{"compound": "hafnon (hafnium(IV) silicate)", "system": "titanium–vacancy complex (TiHf–VSi), charge -3, spin 1/2, about Cs symmetry, nucleus: Hf with 8 O at 1.97 to 2.40 Å, 2.12 Å from the atom with the most spin", "method": "HSE06", "net spin on the atom (in its Voronoi cell) [electrons]": -0.006, "net d spin on the atom (in its PAW sphere) [electrons]": -0.007}
{"compound": "NH2/NH-terminated β-Si3N4(0001) (6.0 NH2 nm⁻², 6.0 NH nm⁻²)", "system": "those unreacted N-H bonds that were held in place (11 per cell) around the step N-H* + MoF6 → N-MoF5* + HF, simulation cell of 1.5 nm²", "method": "finite-field PBEsol", "remark": "not checked against measurements; other bonds also changed, which the equation doesn't show; the product may have lower forms; each bond is taken as a local mode", "summed infrared intensity of their stretches (after the step, field normal to the surface) [km/mol]": 126}
{"compound": "cubic molybdenum", "space_group": "Im-3m, no. 229", "system": "Zr randomly substituted for Mo, c = 12.0/100 per lattice site, no phonons, direction-averaged", "method": "PBEsol + Kubo-Greenwood", "residual resistivity [μΩ cm]": 11.3, "residual resistivity per defect concentration [μΩ cm per % of sites]": 0.94}
{"compound": "amorphous As2Se3", "system": "one CH4 molecule, at one cell's bottleneck, centred 2.2 Å from the nearest atom of the undisturbed glass, closest contact H to As 2.57 Å", "method": "transition-state theory on r2SCAN+rVV10", "remark": "not checked against measurements; a learned potential made the glass; one of the path's saddles is unconfirmed, so the barrier may be too low; a lower path may be missing; uncertain by an order of magnitude or more; a real film may be far more permeable", "log10 of the permeability in mol/(m s Pa) (that cell's, dilute gas, 25 °C)": -34.9, "log10 of the permeability in mol/(m s Pa) (that cell's, dilute gas, 200 °C)": -27.5, "log10 of the permeability in mol/(m s Pa) (that cell's, dilute gas, 400 °C)": -23.6}
{"compound": "pristine anatase TiO2(101)", "system": "Xe atom (bonded to 2 F) of intact adsorbed XeF2, θ = 0.86 nm⁻²", "method": "r2SCAN ΔSCF on r2SCAN+rVV10 geometries", "remark": "not checked against measurements; at best metastable, as a reacted form is lower", "initial-state part of the Xe 3d5/2 shift (relative to Xe bonded to 2 F in gaseous XeF2) [eV]": 0.70}
{"compound": "monoclinic hafnium(IV) oxide", "space_group": "P2_1/c, no. 14", "system": "carbon–lanthanum complex (CO–LaHf), defect charge -2, S = 1/2, O position (4 × Hf, d_avg = 2.20 Å), ~C1 point symmetry", "method": "r2SCAN on HSE06 geometries", "net spin on all the C atoms [electrons]": 0.70, "net spin on all the Hf atoms [electrons]": 0.05, "net spin on all the La atoms [electrons]": 0.09, "net spin on all the O atoms [electrons]": 0.16}
{"compound": "gallium mononitride", "system": "silicon–vacancy complex (SiGa–VGa), charge -2, C1 symmetry, atom: the defect's Si, with 4 N as neighbours", "method": "r2SCAN", "remark": "the defect has a further local mode, which wasn't calculated", "single-atom (Einstein) wavenumber (stiffest axis, with all other atoms held) [cm-1]": 619, "single-atom (Einstein) wavenumber (middle axis, with all other atoms held) [cm-1]": 520, "single-atom (Einstein) wavenumber (softest axis, with all other atoms held) [cm-1]": 497}
{"compound": "one Zr atom on free-standing monolayer 1H-MoSe2 with a vacancy of one Mo and all its six Se neighbours", "method": "RPBE on r2SCAN+rVV10 geometries", "remark": "not checked against measurements; the empty opening is metastable; a trap on the path costs more to leave; leaving the opening costs more", "barrier to pass through the sheet from where it lands [eV]": 0.00}
{"compound": "Pca2₁ Hf0.5Zr0.5O2 with Ga on 3.12% and P on 3.12% of the cation sites", "system": "zero stress, single Hf15Zr15GaPO64 SQS, homogeneous polarization switching via the tetragonal phase", "method": "PBEsol", "remark": "the same calculation in r2SCAN+rVV10 missed its lab check; the tetragonal structure is distorted; real films switch at far lower fields", "intrinsic coercive field from the path's steepest slope (forward) [MV/cm]": 20.3, "intrinsic coercive field from the path's steepest slope (backward) [MV/cm]": 40.9}
{"compound": "aluminium nitride", "system": "gallium–germanium complex (GaAl–GeAl), charge 0, spin 1/2, about Cs symmetry, nucleus: N with 4 Al at 1.88 to 1.89 Å, 4.8 Å from the atom with the most spin", "method": "DD-PBE0 on HSE06 geometries", "remark": "this charge is never the stable one; rough, as it's sensitive to the k-mesh", "isotropic ¹⁴N hyperfine coupling a [MHz]": 8.74, "axial ¹⁴N hyperfine coupling b (A∥ = a + 2b) [MHz]": 0.32}
{"compound": "am-In2O3", "system": "In atom (bonded to 6 O; 3.22 Å from the defect) at an O vacancy holding two H (charge 0; as two H on metals; the missing O was bonded to 3 In; nearest metals In at 2.2 Å, In at 2.3 Å, In at 2.4 Å, In at 3.2 Å and In at 3.2 Å)", "method": "r2SCAN", "remark": "not checked against measurements; a learned potential made the glass; with the core hole its sign may differ", "initial-state In 1s binding-energy shift (relative to its element's mean in the defect-free film) [eV]": -0.12, "initial-state In 1s binding-energy shift (relative to the same atom without the defect) [eV]": 0.05}
{"compound": "reaction Rh(CH2CHCHCH2)(Cp)* → Rh(CH2CHCHCH)(Cp)* + H* on Rh(111) precovered with 10.2 O per nm²", "system": "A = 1.57 nm²", "method": "optB88-vdW//rev-vdW-DF2", "remark": "the same calculation in rev-vdW-DF2 missed its lab check on clean surfaces' barriers; it binds differently on the clean surface", "energy of the transition state less that on the clean surface, both relative to the gas [eV]": 1.83}
{"compound": "reaction Sc(Me-amd)Cp2* → Sc(Me-amd)(Cp)* + (Cp)* on Al/Sc-terminated Al3Sc(111) precovered with 6.9 H per nm²", "system": "2.03 nm² cell, Me-amd: N,N'-dimethylacetamidinate", "method": "harmonic transition-state theory on optB88-vdW//rev-vdW-DF2", "remark": "the same calculation in rev-vdW-DF2 missed its lab check on clean surfaces' barriers; the search may have missed a lower arrangement of the layer; the barrier may be far too high, as the top wasn't joined to the reactant; no saddle, as the path falls straight to the products; may be too fast, as any rise to the separated fragments isn't counted", "log10 of the forward rate constant in s⁻¹ (200 °C)": 3.8, "log10 of the forward rate constant in s⁻¹ (300 °C)": 5.1, "log10 of the forward rate constant in s⁻¹ (400 °C)": 5.9}
{"compound": "aqueous-phase [Hg(C2H7NO)2]2+", "system": "roughly seesaw, singlet, ligand bound by 2 alcohol OH and 2 amine N, protonated at coordinated alcohol O ×2; ligand, in any protonation state: ethanolamine", "method": "B3LYP-D4/C-PCM with 12 explicit outer waters", "mean bond length from Hg to the ligand's amine N [Å]": 2.107, "mean bond length from Hg to the ligand's alcohol OH [Å]": 2.702, "number of hydrogen bonds donated to the outer waters": 6, "number of hydrogen bonds accepted from the outer waters": 2}
{"compound": "amorphous indium gallium zinc oxide with an atomic ratio of In:Ga:Zn = 2:1:3", "system": "Ga atom (bonded to 4 O; 3.66 Å from the defect) at an O vacancy with two H 3.6 and 3.9 Å away (charge +2; as one H on metal and a hydroxyl; the missing O was bonded to 1 In and 3 Zn; the metals nearest to the vacant site are Zn at 1.7 Å, Zn at 2.2 Å, Zn at 2.2 Å, In at 2.5 Å and Zn at 3.0 Å)", "method": "r2SCAN", "remark": "such values missed their lab check; a learned potential made the glass; the sign means little, as η is near 1", "quadrupole coupling C_Q of ⁷¹Ga [MHz]": -8.0, "field-gradient asymmetry η": 0.90}
{"compound": "CH2 on Ru(0001) in the presence of preadsorbed acac (2.5 ligands/nm²)", "system": "1.59 nm² cell, acac: acetylacetonate", "method": "rev-vdW-DF2", "net Bader charge on the adsorbate [e]": -0.49, "work function change on adsorption [eV]": -0.09, "highest harmonic wavenumber of the adsorbate [cm-1]": 2932}
{"compound": "rhombohedral perovskite lanthanum aluminium oxide", "system": "lanthanum-site zirconium (ZrLa)", "method": "r2SCAN with HSE06 band edges", "remark": "this method missed its lab check on levels", "zero phonon line (hole capture at charge 0) [eV]": 4.45, "relaxation energy (hole capture at charge 0) [eV]": 1.13, "mean phonon energy (hole capture at charge 0) [meV]": 56, "lower bound on the Huang Rhys factor (hole capture at charge 0)": 20.1, "classical barrier to nonradiative capture (hole capture at charge 0) [eV]": 2.44, "emission width at 300 K (hole capture at charge 0) [eV]": 0.66}
{"compound": "SiH2I2 adsorbed on Si-terminated C54-TiSi2(111) precovered with 3.7 N(CH3)2 per nm²", "system": "1.36 nm² cell", "method": "rev-vdW-DF2", "remark": "this method missed its lab check on clean surfaces; it may split as it lands", "adsorption energy (negative if bound) [eV]": -0.44}
{"compound": "the transition state of the gas-phase silylation MoOF4 + SiHCl3 → MoO(SiCl3)F3 + HF", "system": "singlet path", "method": "ωB97X-V", "magnitude of the imaginary frequency [cm-1]": 1240, "Mo-H distance (additional bond between the two reactants) [Å]": 1.98, "Mo-H Mayer bond order (additional bond between the two reactants)": 0.20, "total Hirshfeld charge on the first reactant's atoms [e]": -0.05}
{"compound": "amorphous InGaZnO4", "system": "O atom (bonded to 1 In and 2 Ga; to 2 In and 2 Ga without the defect; 3.36 Å from the defect) at an O vacancy holding one H (charge -1; as H on metal; the missing O was bonded to 3 In and 1 Zn; nearest metals In at 1.7 Å, Zn at 1.7 Å, In at 2.1 Å, In at 2.5 Å and Ga at 3.6 Å)", "method": "r2SCAN", "remark": "such values missed their lab check; a learned potential made the glass; it may ionize in a larger cell; metals trap two of the electrons, and in HSE06 such forms are almost never as stable as charge +1", "quadrupole coupling C_Q of ¹⁷O [MHz]": -3.30, "field-gradient asymmetry η": 0.52}
{"compound": "neutral complex [WF(OH)3(H2O)2] in water", "system": "octahedral, spin multiplicity 3", "method": "ωB97M-V/SMD//B3LYP-D4 with 12 explicit outer waters", "total intrinsic atomic orbital charge on the outer waters [e]": 0.10}
{"compound": "C replacing O, plus added H, near the interface of an amorphous Al2O3 layer on amorphous InGaZn4O7", "system": "in the amorphous InGaZn4O7, 1.9 Å away from interface 1", "method": "HISS", "remark": "one site in one model; the glass itself may hold the carrier; the passivant doesn't stay bonded at the defect; includes a wider rearrangement of the stack; an unsure charge correction; the same calculation in HSE06 missed its lab check", "transition level above valence band of amorphous InGaZn4O7 (+7/0) [eV]": 2.96}
{"compound": "I-covered 4H-SiC(11-20) (bare starting surface, 1.9 I nm⁻²)", "system": "cell area 1.07 nm²", "method": "rev-vdW-DF2//r2SCAN+rVV10", "remark": "r2SCAN+rVV10 missed its lab check on level shifts", "shift of the vacuum level from the unmodified surface (against the potential deep in the slab) [eV]": -0.19}
{"compound": "h-boron nitride", "space_group": "P6_3/mmc, no. 194", "system": "beryllium–vacancy complex (BeB–VN), at the measured lattice, charge +1, spin 1/2, about Cs symmetry, nucleus: N with 3 B at 1.38 to 1.48 Å, 1.38 Å from the atom with the most spin, mean of 2 alike, the lower in isotropic coupling's size of 2 such", "method": "r2SCAN on HSE06 geometries", "remark": "this charge is never the stable one", "quadrupole coupling eQVzz/h of ¹⁴N [MHz]": 0.70, "net spin on the atom (in its Voronoi cell) [electrons]": 0.016}
{"compound": "the gas-phase dissociative electron attachment e⁻ + Sb(OH)(OiPr)2 → Sb(OiPr)2 + OH⁻", "method": "B2GP-PLYP-D3(BJ)//ωB97X-D3(BJ)", "remark": "not checked against measurements", "thermochemical threshold energy at 0 K [eV]": 2.08}
{"compound": "aqueous conversion of [InI2(H2O)4]⁺ (distorted octahedral, singlet) to [InI2(H2O)3]⁺ (trigonal bipyramidal, singlet)", "system": "stoichiometry completed with H₂O(l)", "method": "r2SCAN-D4/SMD//B3LYP-D4 with no outer waters", "remark": "not checked against measurements", "standard Gibbs energy change at 25 °C [kJ/mol]": 12.9}
{"compound": "the aqueous cleavage of the Ti-N bond of Ti(OOH)(OH)2-NHTi(OH)3 (a cluster model of titanium nitride in peroxide) by water", "system": "3 further explicit waters, in pure water, hydrolysis", "method": "B3LYP-D4/C-PCM", "remark": "this method missed its lab check; the metal has fewer neighbors than in many solids, so may react far more easily than its film; the metal may hold too few waters; ωB97M-V's barriers on metals are below measured ones; forms with a further bridge, which can be much lower, were left out", "Gibbs energy rise at 25 °C (between the two points that set ωB97M-V's barrier) [kJ/mol]": 6.5}
{"compound": "hafnium zirconate", "space_group": "Pc, no. 7", "system": "silicon–oxygen complex (Si_{Hf}–O_{i}), polar orthorhombic phase, Hf and Zr in alternate (001) planes, charge +1, spin 1/2, about C1 symmetry, nucleus: O with 1 Si at 1.80 Å, 2 Zr at 2.12 to 2.79 Å and 1 Hf at 2.31 Å, 2.49 Å from the atom with the most spin", "method": "r2SCAN on HSE06 geometries", "remark": "this charge is never the stable one; in a test radical the isotropic part was over 25% off the all-electron value", "isotropic ¹⁷O hyperfine coupling a [MHz]": -4.96, "axial ¹⁷O hyperfine coupling b (A∥ = a + 2b) [MHz]": -3.84}
{"compound": "ligand-exchange equilibrium [Al(H2O)6]³⁺ + C9H6NO⁻ ⇄ [Al(C9H6NO)(H2O)4]²⁺ + 2 H2O in aqueous medium", "system": "ligand, in any protonation state: 8-hydroxyquinolinate", "method": "ωB97M-V/SMD//B3LYP-D4 with 12 explicit outer waters", "remark": "this method missed its lab check; the method's mean absolute error on like measurements is 2.5 log units", "log10 of the binding constant at 25 °C": 11.4, "standard Gibbs energy of reaction at 25 °C [kJ/mol]": -65.0}
{"compound": "amorphous indium gallium zinc oxide with an atomic ratio of In:Ga:Zn = 3:1:2", "system": "O atom (bonded to 2 In and 2 Zn; 3.40 Å from the defect) at interstitial H (charge +1; as a hydroxyl; nearest metals Zn at 2.4 Å, Zn at 2.5 Å, Zn at 2.7 Å, Zn at 2.8 Å and Ga at 3.1 Å)", "method": "r2SCAN", "remark": "not checked against measurements; a learned potential made the glass; without the cell's charged background, about 0.2 eV higher per unit of positive charge; with the core hole its sign may differ", "initial-state O 1s binding-energy shift (relative to its element's mean in the defect-free film) [eV]": 0.15, "initial-state O 1s binding-energy shift (relative to the same atom without the defect) [eV]": -0.18}
{"compound": "cubic rhodium aluminide", "space_group": "Pm-3m, no. 221", "system": "vacancy-mediated migration of tin, starting from an Sn_Rh–V_Rh pair, whose minimum-energy arrangement puts Sn on the Al sublattice", "method": "PBEsol on r2SCAN geometries", "remark": "not checked against measurements; may not be converged with the cell's size; the host rearranges differently round the pair and the lone vacancy", "solute-vacancy binding energy (positive if they attract) [eV]": 0.52}
{"compound": "clean Ir(111) surface", "system": "surface Ir atom (bonded to 9 Ir, and to N of the adsorbate; 0.1 Å above the adsorbate-free surface's top heavy atom) beside the adsorbed product of the step NMe2* → MeN=CH2* + H* (earlier: NMe2 is adsorbed alone), θ = 0.98 nm⁻²", "method": "PBEsol ΔSCF on r2SCAN+rVV10 geometries", "remark": "its lab check passed, but had no case like this; the product may have lower forms", "core-level Ir 4f7/2 binding energy (from the Fermi level, calibrated to one measured line) [eV]": 60.70, "core-level Ir 4f7/2 binding-energy shift (relative to the substrate's own line) [eV]": -0.10}